DFT results

1. NiHfTe2 (space group Cmce): r2SCAN+rVV10 volume 24.4 Å³ per atom
2. AgPb₄O₄Cl (space group P4/n, tetragonal): r2SCAN+rVV10 electron density of states mass 1.6 m_e, effective density of conduction states at 300 K 5e+19 per cm³, distance to the next conduction band 0.00 eV, hole mass 0.87 m_e, hole density of states mass 1.2 m_e, effective density of valence states at 300 K 3.2e+19 per cm³